{"formula": "GdAgHg2Cd12S16", "sg": "I-42m", "xc": "r2SCAN+rVV10", "remark": "the magnetic order is undecided", "magnetic moment [μB per atom]": 0.22}
{"formula": "Rb2GeBr4", "sg": "Pnma", "xc": "r2SCAN", "energy above competing phases [meV/atom]": 16}
{"formula": "Zr2MoSi4As2", "sg": "I4/mmm", "xc": "r2SCAN", "largest atomic moment [μB]": 0.69, "magnetisation [T]": 0.00, "size of the spin polarisation at Fermi level [%]": 0.00, "lead of parallel spins over the best other order [meV per magnetic atom]": -24}
{"formula": "Cs2C14Te3", "sg": "P1", "xc": "r2SCAN+rVV10", "density [g/cm³]": 3.41, "energy above competing phases [meV/atom]": 59, "cohesive energy [eV/atom]": 6.34, "states at Fermi level [per eV per atom]": 0.10}
{"formula": "MgMn4Ta4Nb4O24", "sg": "P1", "xc": "HSE06 (on a learned potential's structures, which DFT didn't relax again where its forces were small, with any size correction from that potential's own relaxations, and in HSE06's lattice)", "migration barrier for interstitial Cu along the easiest path, by HSE06 [eV]": 0.21}
{"formula": "Li2Cr2O7", "sg": "P-1", "xc": "r2SCAN+rVV10", "shear modulus [GPa]": 17, "Young's modulus [GPa]": 43}
{"formula": "FePd", "sg": "C2/m", "xc": "r2SCAN", "density [g/cm³]": 9.81, "energy above competing phases [meV/atom]": 63, "cohesive energy [eV/atom]": 4.45, "states at Fermi level [per eV per atom]": 0.54}
{"formula": "Rb5Gd2Sc3O10", "sg": "Cmcm", "xc": "an estimate of Ce³⁺'s light (r2SCAN+U ΔSCF and a learned potential's force constants, scaled to measurement)", "estimated energy of Ce³⁺'s 5d-4f emission [eV]": 1.77}
{"formula": "SnGe3O8", "sg": "Immm", "xc": "r2SCAN", "volume [Å³ per atom]": 10.0}
{"formula": "Li2Zr3N4", "sg": "P-3m1", "xc": "r2SCAN", "magnetic moment [μB per atom]": 0.00}
{"formula": "Ga2GeTe2", "sg": "P3m1", "xc": "r2SCAN+rVV10", "volume [Å³ per atom]": 28.8}
{"formula": "CsAgThTe3", "sg": "Cmcm", "case": "elements: metals", "xc": "r2SCAN", "remark": "another defect is cheaper", "energy of the cheapest swap of two unlike atoms [eV]": 2.27}